Calculated properties

Task: estimate the r2SCAN+rVV10 result for CsEr$_5$S$_8$ (C2/m).
Answer: distance to the next valence band 0.00 eV

Task: estimate the r2SCAN+rVV10 result for CuAlSe$_2$ (P4$_2$/m).
Answer: distance to the next valence band 0.18 eV

Q: What does r2SCAN+rVV10 give for Rb3NaAu2Sb2 (Pm)?
A: The distance to the next valence band is 0.32 eV.

Task: estimate the r2SCAN+rVV10 result for Li$_2$ThSnCl$_8$ (P$\bar{1}$).
Answer: distance to the next valence band 1.07 eV

Q: What does r2SCAN+rVV10 give for AlSe (P63/mmc)?
A: The distance to the next valence band is 0.88 eV.

Q: What does DFT-r2SCAN give for CsNaC$_2$ (Pbcm)?
A: The distance to the next valence band is 0.00 eV.

Task: estimate the r2SCAN+rVV10 result for Rb$_2$Ag$_2$ZrSe$_4$ (C222).
Answer: distance to the next valence band 0.22 eV

Q: What does r2SCAN+rVV10 give for GeH$_2$SI$_2$ (Cmc2$_1$)?
A: The distance to the next valence band is 0.00 eV.

Task: estimate the DFT-r2SCAN result for LaIrH$_6$ (R$\bar{3}$m).
Answer: distance to the next valence band 0.00 eV

Q: What does r2SCAN+rVV10 give for SrIn$_4$S$_7$ (Pmmn)?
A: The distance to the next valence band is 0.00 eV.

Task: estimate the r2SCAN+rVV10 result for Cs$_2$TeS$_2$ (Cmc2$_1$).
Answer: distance to the next valence band 0.15 eV

Task: estimate the DFT-r2SCAN result for Cu$_4$I$_2$BrCl (I$\bar{4}$2m).
Answer: distance to the next valence band 0.00 eV

Task: estimate the DFT-r2SCAN result for ZnScInS$_4$ (Imma).
Answer: distance to the next valence band 0.05 eV

Q: What does r2SCAN+rVV10 give for C$_3$H$_4$BrN$_3$O$_3$Pb (Pna2$_1$)?
A: The distance to the next valence band is 0.00 eV.

Task: estimate the r2SCAN+rVV10 result for Cs$_2$LiCdBr$_5$ (Cmc2$_1$).
Answer: distance to the next valence band 0.00 eV

Q: What does r2SCAN+rVV10 give for SiH2 (P21/m)?
A: The distance to the next valence band is 0.15 eV.